Within r²SCAN, Tl2Hf2N (space group P-3m1, no. 164) is found to have an energy of formation of -0.62 eV per atom.

Within r²SCAN, In12CuSr19 (space group Pm, no. 6) is found to have an energy of formation of -0.42 eV per atom.

Within r²SCAN, Pt2ThNd2 (space group Pnnm, no. 58) is found to have an energy of formation of -0.99 eV per atom.

Within r²SCAN, Si4Te5Se3 (space group P21/c) is found to have an energy of formation of -0.26 eV per atom.

Bi2Y2Sr9Se9 (space group C2/m, no. 12) was studied in r²SCAN, where its energy of formation equals -2.09 eV per atom.

calcium dicarbide (space group R-3m, no. 166) was studied in r²SCAN+rVV10, where its energy of formation equals 0.16 eV per atom. In experiments on CaC2 (C11, I4/mmm), the formation enthalpy is -59.8 kJ/mol (298 K).

TiGeO3 (space group R-3) was studied in r²SCAN+U, where its energy of formation equals -2.46 eV per atom.

ScGaS3 (space group P3c1) was studied in r²SCAN+rVV10, where its energy of formation equals -1.48 eV per atom.